Simulation summary

Crystal & Symmetry & System & Functional & Remark & Result \\
\hline
Zr$_{3}$S$_{3}$Se$_{2}$Te & Cm & - & r2SCAN+D3(BJ) & - & lattice parameter a 19.49 Å; b lattice parameter 3.761 Å; unit-cell parameter c 6.247 Å; density ρ 4.759 g/cm^3; average distance from each atom to its closest neighbor 2.614 Å; conventional unit-cell parameter β 92.59 degrees \\
Zr$_{2}$Pb & I4/mcm & - & r2SCAN & - & N(E) within ~0.2 eV of E$_{F}$ 0.463 states/eV per atom \\
Co$_{2}$P$_{2}$O$_{7}$ (cobalt pyrophosphate) & P2$_{1}$/c & - & PBEsol & - & total magnetic moment per atom 0.5 μB/atom \\
TiPt$_{6}$Ge$_{6}$ & P6/mmm & - & r2SCAN+rVV10 & - & spin polarisation in the vicinity of the Fermi level 19.74 %; maximum local spin moment 1.031 μ_B \\
MgScAlTe$_{4}$ & I-4 & - & PBE0 & - & theoretical band gap E$_{g}$ 2.9 eV \\
SrNiO2 & Cmcm & - & HSE06 & - & total magnetic moment per atom 0.5 μB/atom \\
Ta$_{6}$C & P-31m & - & HSE06 & - & N(E) within ~0.2 eV of E$_{F}$ 0.684 states/eV per atom \\
SSeSn4Te2 & Cmmm, no. 65 & - & LDA & - & theoretical band gap E$_{g}$ 0.0 eV \\
TaSn$_{2}$S$_{6}$ & R-3 & +0.75% shear strain between [11-20] and [0001] & HSE06 & - & N(E) within ~0.2 eV of E$_{F}$ 0.190 states/eV per atom \\
Al$_{2}$SeSCl$_{2}$ & Pm & - & rev-vdW-DF2 & - & extinction coefficient k at 193 nm 1.497 \\
Mn$_{3}$Pd$_{4}$In & I4/mmm & at 2 GPa & BEEF-vdW & not the ground state; doubtful: it relaxed to a cell whose proportions differ from the given one's by over 8% & total magnetic moment per atom 1.7 μB/atom \\
BaSrIrZn6 & #156 & - & PBEsol & - & density ρ 7.527 g/cm^3; average distance from each atom to its closest neighbor 2.726 Å; lattice parameter a 5.867 Å; unit-cell parameter c 5.991 Å; average distance from the Sr site to its 18 nearest neighbors 3.408 Å \\
Hf2IrSi2 & P4/mbm & +4.5% shear strain between [100] and [001] & PBEsol & - & N(E) within ~0.2 eV of E$_{F}$ 0.415 states/eV per atom; strain energy 13.22 meV per atom; τ 5.830 GPa \\
C$_{9}$H$_{9}$ClN$_{2}$O$_{2}$ & P-1 & - & rVV10 & - & hole effective mass (harmonic mean over directions) 2.873 m0 \\
FeRhPt & P4/nmm & - & SCAN+rVV10 & - & total magnetic moment per atom 1.2 μB/atom \\
Ba$_{2}$SiO$_{4}$ (barium orthosilicate) & P2$_{1}$/m & - & PBEsol+D3(BJ) & doubtful & hole effective mass (harmonic mean over directions) 4.375 m0 \\
RbVBr6 & F-43m & +4.5% uniaxial strain along [001], other dimensions held & HSE06 & - & theoretical band gap E$_{g}$ 1.3 eV \\
MgHg$_{5}$SeTe$_{5}$ & P3m1 & - & WC & doubtful: it includes the strain energy of another functional's geometry & ΔH$_{f}$ -0.3 eV atom⁻¹ \\
ordered Zn$_{0.5}$Cd$_{0.5}$Se$_{2}$ & P2$_{1}$/c & - & PBEsol & - & cell volume per atom 22 Å3/atom \\
SrMnZnAs & P4/nmm & - & r2SCAN & doubtful: it includes the strain energy of another functional's geometry & ΔH$_{f}$ -0.4 eV atom⁻¹ \\
PbMgSe$_{2}$ & P4/mmm & P-1 order with 67% unlike pairs & r2SCAN & - & density ρ 6.310 g/cm^3; average distance from each atom to its closest neighbor 2.944 Å; lattice parameter a 4.172 Å; unit-cell parameter c 5.887 Å \\
CrTi$_{2}$HfN$_{4}$ & Cmmm & +0.5% uniaxial strain along [010] & PBEsol & - & N(E) within ~0.2 eV of E$_{F}$ 0.403 states/eV per atom; spin polarisation in the vicinity of the Fermi level -15.94 %; maximum local spin moment 1.469 μ_B; strain energy 0.401 meV per atom; uniaxial tensile stress (negative in compression) 2.761 GPa \\
IrHgS$_{4}$ & P2/m & - & PBEsol & - & θ$_{D}$ from elastic constants 251.5 K \\
PtAuAg$_{10}$ & Cm & +1.6% uniaxial strain along [010] & PET-MAD-S 1.6 (machine-learned potential) & - & strain energy 1.609 meV per atom; uniaxial tensile stress (negative in compression) 1.881 GPa \\
Be8Ta3Ti & Fmmm & - & HISS & - & theoretical band gap E$_{g}$ 0.0 eV \\
La$_{3}$NbSb$_{5}$ & P6$_{3}$/mcm & - & PBEsol & doubtful & N(E) within ~0.4 eV of E$_{F}$ 0.613 states/eV per atom \\
HfPtCuIn & P4222 & - & PET-OMat-S (machine-learned potential) & - & cell volume per atom 18 Å3/atom \\
GaAl$_{7}$P$_{2}$As$_{6}$ & Pm & +2% biaxial strain in the (100) plane & GLLB-SC & - & hole effective mass (harmonic mean over directions) 0.308 m0 \\
CsHBr$_{2}$ & I4/mcm & +2.25% shear strain between [110] and [001] & PET-OMAD-S+D3(BJ) (machine-learned potential) & - & strain energy 0.289 meV per atom; τ 0.131 GPa \\
AuAg$_{4}$CuSn$_{4}$ & Pm & +2% biaxial strain in the (001) plane, other dimensions held & PBEsol & doubtful & N(E) within ~0.2 eV of E$_{F}$ 0.328 states/eV per atom \\
BaHfAs$_{2}$O$_{8}$ & P-3m1 & - & r2SCAN & - & hole effective mass (harmonic mean over directions) 1.977 m0; median photon energy of the optical transitions 10.34 eV \\
YHfNO$_{2}$ & I2$_{1}$2$_{1}$2$_{1}$ & - & DSH & - & theoretical direct gap E$_{g}$,dir 4.743 eV \\